{"compound": "Ba2NaO3", "space_group": "Immm", "method": "PBEsol", "volume [Å³/atom]": 18.0}